Simulation summary

- MgPt2In in P4/mmm: r2SCAN ΔEf -0.75 eV atom⁻¹
- Li2ThGeS4 in P2/m: r2SCAN ΔEf -1.44 eV atom⁻¹
- Nb6RhPt in Pm-3: PET-OMAD-S (machine-learned potential) ΔEf -0.35 eV atom⁻¹
- ordered Ba0.25Ca0.75O in Pm-3m: SevenNet-0 (machine-learned potential) ΔEf -2.70 eV atom⁻¹
- Ga2AlP2As in Cm: vdW-DF3-opt1 (remark: doubtful: it includes the strain energy of another functional's geometry) ΔEf -0.44 eV atom⁻¹
- KLiB2O4 in I-4: r2SCAN+D3(BJ)-ATM ΔEf -2.27 eV atom⁻¹
- ordered Ga0.2In0.8As in Imm2: PET-OMat-S (machine-learned potential) ΔEf -0.25 eV atom⁻¹
- In3As2S in P-3m1: PBEsol ΔEf -0.23 eV atom⁻¹
- Ta2HfSiC4 in P3m1: SCAN (remark: doubtful: it includes the strain energy of another functional's geometry) ΔEf -0.11 eV atom⁻¹
- Pb2MnI6 in P-31m: LDA (remark: doubtful: it includes the strain energy of another functional's geometry) ΔEf -0.77 eV atom⁻¹
- Sn2GeSi in I-42d: vdW-DF-cx ΔEf 0.09 eV atom⁻¹
- AlSeF in C2/m: rVV10 ΔEf -1.95 eV atom⁻¹
- Be2RuH6 in Fm-3m: r2SCAN+D3(BJ) ΔEf 0.12 eV atom⁻¹
- BaZnOSe in P3m1: r2SCAN ΔEf -1.95 eV atom⁻¹
- MgOCl in C2/m: MACE-MPA-0+D3(BJ) (machine-learned potential) ΔEf -1.95 eV atom⁻¹
- MnIrCu2 in I4/mmm: PBEsol ΔEf 0.08 eV atom⁻¹
- Sr2NiO2F2 in I4/mmm: HSE06 (remark: doubtful: it includes the strain energy of another functional's geometry) ΔEf -2.87 eV atom⁻¹
- LaNi2P2 in I4/mmm: r2SCAN ΔEf -1.06 eV atom⁻¹
- GeSiS2Se2 in C2: PBEsol ΔEf -0.41 eV atom⁻¹
- HfPdTe4 in P-3m1: PBEsol ΔEf -0.55 eV atom⁻¹
- Si6CGe5 in C2: r2SCAN ΔEf 0.10 eV atom⁻¹
- BaAlSiN3 in P21: vdW-DF-cx (remark: doubtful: it includes the strain energy of another functional's geometry) ΔEf -1.39 eV atom⁻¹
- HfTi3Ta4Ge4 in I4mm: PBEsol ΔEf -0.51 eV atom⁻¹
- Au2SbTe in P-6m2: HSE06 ΔEf 0.05 eV atom⁻¹
- RuAg4 in R-3m: r2SCAN ΔEf 0.24 eV atom⁻¹
- VCr2 in I4/mmm: MACE-MPA-0 (machine-learned potential) ΔEf -0.07 eV atom⁻¹
- LaScZn4 in P6/mmm: SOGGA11 ΔEf -0.38 eV atom⁻¹
- PbSi3CGe3 in R3m: MACE-MPA-0 (machine-learned potential) ΔEf 0.33 eV atom⁻¹
- MgCdZn2S4 in I-42m: vdW-DF2 ΔEf -1.11 eV atom⁻¹
- Rb2Be2Br5Cl in Cm: PBEsol ΔEf -1.52 eV atom⁻¹
- SnGe2C in R3m: r2SCAN+SOC ΔEf 0.46 eV atom⁻¹
- TiTaC in R3m: mBEEF (remark: doubtful: it includes the strain energy of another functional's geometry) ΔEf -0.59 eV atom⁻¹